Calculated properties

formula, system, method, remark, result
Ir(100) with one Ir atom 1.8 Å below the surface replaced by Sb, -, r2SCAN+rVV10 on rescaled rev-vdW-DF2 geometries, "the same calculation in rev-vdW-DF2 missed its lab check on pure metals; the real surface reconstructs, unlike this one; metastable, as the impurity lies over 1 eV lower away from the site", formation energy of substitutional Sb at the Ir site relative to SbH3(g) − 3/2 H2(g) and Ir(s) -0.26 eV; segregation energy E_seg with respect to the same type of site at a depth of 3.8 Å (negative if this site is favoured) -0.09 eV
single Sb-for-Ni substitution 0.5 Å under the mixed Ni–Si termination of NiSi(111), lattice parameters b < a < c, RPBE on rescaled rev-vdW-DF2 geometries, "the same calculation in rev-vdW-DF2 missed its lab check on pure metals; a host atom moved far off its site; metastable, as the impurity lies lower away from the site", "reaction energy for substituting Sb for Ni, consuming SbH3(g) and releasing 3/2 H2(g) and ferromagnetic Ni(s) -0.13 eV"
Rh(111) with one Rh atom 2.2 Å below the surface replaced by Ti, -, rev-vdW-DF2, this method missed its lab check on pure metals, Ti_Rh defect formation energy with chemical potentials from solid Ti and solid Rh -2.95 eV; segregation energy E_seg with respect to the same type of site at a depth of 4.3 Å (negative if this site is favoured) -0.56 eV
Ta in place of one Si atom in the top plane of the Si-terminated hexagonal MoSi2(10-11) surface, -, rev-vdW-DF2, this method missed its lab check on pure metals, Ta_Si defect formation energy with chemical potentials from solid Ta and solid Si 1.19 eV; segregation energy E_seg with respect to the same type of site at a depth of 4.5 Å (negative if this site is favoured) -0.50 eV
W(110) with one W atom 4.4 Å below the surface replaced by B, B moves off-site on relaxation, rev-vdW-DF2, this method missed its lab check on pure metals, formation energy of substitutional B at the W site relative to BH3(g) − 3/2 H2(g) and W(s) 1.47 eV
Al-terminated Al3Ta(110) with one Al atom in the surface plane replaced by Ge, -, RPBE on rescaled rev-vdW-DF2 geometries, the same calculation in rev-vdW-DF2 missed its lab check on pure metals, Ge_Al defect formation energy with chemical potentials from solid Ge and solid Al -0.05 eV; segregation energy E_seg with respect to the same type of site at a depth of 5.3 Å (negative if this site is favoured) -0.64 eV
Ta(110) with one Ta atom 2.2 Å below the surface replaced by Al, -, BEEF-vdW on rescaled rev-vdW-DF2 geometries, the same calculation in rev-vdW-DF2 missed its lab check on pure metals, Al_Ta defect formation energy with chemical potentials from solid Al and solid Ta -0.06 eV; segregation energy E_seg with respect to the same type of site at a depth of 4.6 Å (negative if this site is favoured) 0.26 eV
Nb in place of one Mo atom 4.4 Å below the Mo(110) surface, -, r2SCAN+rVV10 on rescaled rev-vdW-DF2 geometries, the same calculation in rev-vdW-DF2 missed its lab check on pure metals, Nb_Mo defect formation energy with chemical potentials from solid Nb and solid Mo -0.43 eV
single Sb-for-Al substitution 2.1 Å under the mixed Al–Ni termination of NiAl(110), -, r2SCAN+rVV10 on rescaled rev-vdW-DF2 geometries, the same calculation in rev-vdW-DF2 missed its lab check on pure metals, formation energy of substitutional Sb at the Al site relative to SbH3(g) − 3/2 H2(g) and Al(s) 0.64 eV; segregation energy E_seg with respect to the same type of site at a depth of 4.2 Å (negative if this site is favoured) -0.18 eV
Ta in place of one Rh atom 0.2 Å below the Al/Rh-terminated RhAl(110) surface, -, rev-vdW-DF2, this method missed its lab check on pure metals, Ta_Rh defect formation energy with chemical potentials from solid Ta and solid Rh 2.86 eV; segregation energy E_seg with respect to the same type of site at a depth of 4.3 Å (negative if this site is favoured) -0.69 eV
N_W defect 3.1 Å beneath the Si-terminated surface of tetragonal WSi2(112), N moves off-site on relaxation, RPBE on rescaled rev-vdW-DF2 geometries, "the same calculation in rev-vdW-DF2 missed its lab check on pure metals; metastable, as a structure with a displaced host atom lies lower", formation energy of substitutional N at the W site relative to NH3(g) − 3/2 H2(g) and W(s) 3.67 eV; segregation energy E_seg with respect to the same type of site at a depth of 5.1 Å (negative if this site is favoured) -1.16 eV
one Ir atom filling a single Cu vacancy 1.0 Å beneath the Al-terminated (001) facet of CuAl2 (θ), -, r2SCAN+rVV10 on rescaled rev-vdW-DF2 geometries, the same calculation in rev-vdW-DF2 missed its lab check on pure metals, Ir_Cu defect formation energy with chemical potentials from solid Ir and solid Cu -2.06 eV; segregation energy E_seg with respect to the same type of site at a depth of 3.5 Å (negative if this site is favoured) -0.24 eV
one tungsten atom replacing silicon in the outermost plane of the silicon-terminated (111) face of TiSi2 in the C54 structure, indexed with a < b < c, r2SCAN+rVV10 on rescaled rev-vdW-DF2 geometries, the same calculation in rev-vdW-DF2 missed its lab check on pure metals; the clean surface is partly reconstructed, W_Si defect formation energy with chemical potentials from solid W and solid Si 2.76 eV; segregation energy E_seg with respect to the same type of site at a depth of 4.4 Å (negative if this site is favoured) 0.74 eV
single Ga impurity on a lattice site in the uppermost plane of the stepped (10-15) surface of Ru, -, BEEF-vdW on rescaled rev-vdW-DF2 geometries, the same calculation in rev-vdW-DF2 missed its lab check on pure metals, formation energy of substitutional Ga at the Ru site relative to GaH3(g) − 3/2 H2(g) and Ru(s) -3.20 eV; segregation energy E_seg with respect to the same type of site at a depth of 3.9 Å (negative if this site is favoured) -1.70 eV
As in place of one Ru atom 4.3 Å below the Al-terminated RuAl(100) surface, -, BEEF-vdW on rescaled rev-vdW-DF2 geometries, the same calculation in rev-vdW-DF2 missed its lab check on pure metals, formation energy of substitutional As at the Ru site relative to AsH3(g) − 3/2 H2(g) and Ru(s) 0.58 eV
Pt in place of one Ir atom 2.3 Å below the Al/Ir-terminated IrAl(110) surface, -, BEEF-vdW on rescaled rev-vdW-DF2 geometries, the same calculation in rev-vdW-DF2 missed its lab check on pure metals, Pt_Ir defect formation energy with chemical potentials from solid Pt and solid Ir -0.06 eV; segregation energy E_seg with respect to the same type of site at a depth of 4.4 Å (negative if this site is favoured) -0.32 eV